Calculated properties

Q: What does r2SCAN+rVV10 shifted to the HSE06 gap give for Li2SnBr4 in C2/m?
A: The long-wavelength limit of the optical refractive index n_∞ is 2.07, the optical dielectric constant is 4.29, the optical constant n at 589 nm is 2.18, the Δn (long-wavelength limit) is 0.092, the birefringence at 589 nm is 0.111 and the Abbe value is 13.

Q: What does r2SCAN+rVV10 shifted to the HSE06 gap give for Cs2PbCl2F2 in I4/mmm?
A: The long-wavelength limit of the optical refractive index n_∞ is 1.73, the optical dielectric constant is 3.00, the optical constant n at 589 nm is 1.77, the Δn (long-wavelength limit) is 0.099, the birefringence at 589 nm is 0.112 and the Abbe value is 30.

Q: What does r2SCAN shifted to the HSE06 gap give for PbCdOCl2 in P2_1/c?
A: The long-wavelength limit of the optical refractive index n_∞ is 2.02, the optical dielectric constant is 4.07, the optical constant n at 589 nm is 2.08, the Δn (long-wavelength limit) is 0.022, the birefringence at 589 nm is 0.023 and the Abbe value is 24.

Q: What does r2SCAN+rVV10 shifted to the HSE06 gap give for C13H7ClF3NO2S in P-1?
A: The long-wavelength limit of the optical refractive index n_∞ is 1.85, the optical dielectric constant is 3.44, the optical constant n at 589 nm is 1.94, the Δn (long-wavelength limit) is 0.377, the birefringence at 589 nm is 0.483 and the Abbe value is 10.